Simulation summary

Within RPBE at r2SCAN's lattice, the F_i-Mg_Si complex in 4H-SiC (polytype 4H, total charge Q = 0, local symmetry Cs) is found to have a d(F–C) at the defect of 1.457 angstrom and a d(Mg–F) at the defect of 1.793 angstrom. Within r2SCAN, an O atom (bonded to 3 In; 3.37 Å from the defect) at an O vacancy (charge 0; the missing O was bonded to 4 In; nearest metals In at 2.0 Å, In at 2.1 Å, In at 2.3 Å, In at 2.8 Å and In at 3.4 Å) in amorphous In2O3 (remark: such values missed their lab check; a learned potential made the glass; the structure isn't a minimum in HSE06; it may ionize in a larger cell) is found to have a NQCC C_Q for ¹⁷O of 3.63 MHz and a η (EFG) of 0.23.